Calculated properties

r2SCAN meta-GGA run on ThCr2Si2-type LaCo₂Si₂(103) in I4/mmm, No. 139 finished: γ_surf = 1.40 J/m^2
r2SCAN meta-GGA run on Cu2 S3 Se1 Sn1 Zn1 in P1, No. 1 finished: theoretical minimum direct band gap = 0.35 eV
r²SCAN+rVV10 run on NaCl-type SrSe finished: shear modulus μ = 31 GPa, E = 76 GPa
r²SCAN+rVV10 run on P1 Ta1 Zr1 in Pnma, No. 62 finished: atomic volume = 16.8 Å³ per atom
HSE06 hybrid DFT run on Ga1 Mg2 O6 Sb1 in R3, No. 146 finished: theoretical minimum direct band gap = 5.25 eV, theoretical band-gap energy (incl. SOC) = 5.06 eV
r²SCAN+U run on NaCe(SO₄)₂·H₂O in P3₂, No. 145 finished: mass density = 3.40 g/cc, formation energy ΔEcp relative to the most competing phases = -8 meV per atom [expt.: NaCe(SO4)2(H2O) (P3121): density 3.378 g/cm³ (single crystal, X-ray density, X-ray diffraction)]
r2SCAN meta-GGA run on Y5Al3C4 in C2/m finished: mass density = 4.31 g/cc, formation energy ΔEcp relative to the most competing phases = 143 meV per atom, E_coh = 5.55 eV per atom, D(EF) = 0.23 per eV per atom
r²SCAN+rVV10 run on In2 S1 Te2 in Imm2, No. 44 finished: formation energy = -0.49 eV per atom
r2SCAN meta-GGA run on Cr3 Nb1 S8 in R3̄m, No. 166 finished: B0 = 51 GPa
r2SCAN meta-GGA run on DyAl3 in P63/mmc finished: mass density = 5.30 g/cc, formation energy ΔEcp relative to the most competing phases = 6 meV per atom, D(EF) = 0.23 per eV per atom [expt.: DyAl3 (phase not stated): density 5.267 g/cm³ (X-ray density)]
r2SCAN meta-GGA run on Nb2 O6 Ta1 in P4₂/mnm, No. 136 finished: mass density = 7.19 g/cc, formation energy ΔEcp relative to the most competing phases = 37 meV per atom, E_coh = 7.02 eV per atom, D(EF) = 0.24 per eV per atom
optB86b-vdW run on Ga2 Mg2 Te5 in P3̄m1, No. 164 finished: formation energy = -0.53 eV per atom